Computed values

Calculations on MnGaTeO6 (space group C2/c, monoclinic) with r2SCAN+U yield an electron band mass of 1.20 m₀.
With r2SCAN+rVV10, we obtain for K4VP2S9 (space group Pna2_1, orthorhombic) an electron band mass of 16.00 m₀.
Calculations on Cs3BiBr6 (space group P42/m) with r2SCAN+rVV10 yield an electron band mass of 0.84 m₀.
Calculations on C10H16Cl3N5Os (space group C2/c, monoclinic) with r2SCAN+rVV10 yield an electron band mass of 34.00 m₀.
With r2SCAN+rVV10, we obtain for C18H15N3O4 (space group P-1, triclinic) an electron band mass of 9.50 m₀.
With r2SCAN+U, we obtain for K3Fe(PO4)2 (space group P-3m1) an electron band mass of 4.90 m₀.
With r²SCAN, we obtain for Na2Ba6Ru2V2O17 (space group P6_3/mmc, hexagonal) an electron band mass of 6.00 m₀.
With r²SCAN, we obtain for Ra2PdO3 (space group Immm, orthorhombic) an electron band mass of 0.42 m₀.
Calculations on ErPS (space group Pnma) with r²SCAN yield an electron band mass of 0.28 m₀.
With r2SCAN+rVV10, we obtain for Ba5As2OS (space group Cmc21) an electron band mass of 0.38 m₀.
Calculations on RbNaPaS3 (space group P2_1/m, monoclinic) with r2SCAN+rVV10 yield an electron band mass of 13.00 m₀.
Calculations on K3Fe2Cl9 (space group P-3m1, trigonal) with r2SCAN+U+rVV10 yield an electron band mass of 3.20 m₀.
With r2SCAN+rVV10, we obtain for C4H13Na5O16P2 (space group C2/c, monoclinic) an electron band mass of 3.60 m₀.
Calculations on KLiTiO3 (space group Cmcm, orthorhombic) with r²SCAN yield an electron band mass of 2.10 m₀.
Calculations on SrHfO3 (space group Pnma) with r²SCAN yield an electron band mass of 0.73 m₀.
Calculations on NdTiO3 (space group Pnma) with r2SCAN+U yield an electron band mass of 2.40 m₀.
Calculations on C13H20O7 (space group P21) with r2SCAN+rVV10 yield an electron band mass of 14.00 m₀.
Calculations on Al2SnS4 (space group Cccm, orthorhombic) with r²SCAN yield an electron band mass of 0.72 m₀.
Calculations on Na2In2SiS6 (space group Cc, monoclinic) with r²SCAN yield an electron band mass of 0.42 m₀.
Calculations on UIrS4 (space group P2/m, monoclinic) with r2SCAN+rVV10 yield an electron band mass of 11.00 m₀.
With r2SCAN+rVV10, we obtain for C13H17BO3 (space group P-1, triclinic) an electron band mass of 18.00 m₀.
Calculations on TlCr2RhO8 (space group P-3m1, trigonal) with r²SCAN yield an electron band mass of 1.60 m₀.
With r2SCAN+rVV10, we obtain for Cs4Rb2BiAs (space group P-6m2, hexagonal) an electron band mass of 0.18 m₀.
Calculations on Rb6AlAs3 (space group P2_1/m, monoclinic) with r2SCAN+rVV10 yield an electron band mass of 0.24 m₀.
With r2SCAN+U+rVV10, we obtain for TlCdMnCl5 (space group C2/c, monoclinic) an electron band mass of 1.80 m₀.
Calculations on Na2ReO3 (space group P6_3/mcm, hexagonal) with r²SCAN yield an electron band mass of 0.86 m₀.
Calculations on Dion–Jacobson RbPb2Nb3O10 with r²SCAN yield an electron band mass of 0.47 m₀.
Calculations on Ba2BiCl (space group R-3m) with r2SCAN+rVV10 yield an electron band mass of 0.42 m₀.
With r2SCAN+U, we obtain for Zn2FeNpO6 (space group P-1, triclinic) an electron band mass of 4.00 m₀.
With r2SCAN+rVV10, we obtain for Cs2MgBe2Se4 (space group C2/m, monoclinic) an electron band mass of 0.73 m₀.
Calculations on AgNiF5 (space group C2/c, monoclinic) with r2SCAN+U yield an electron band mass of 5.10 m₀.
Calculations on Cs3KH4 (space group Cmmm) with r2SCAN+rVV10 yield an electron band mass of 0.50 m₀.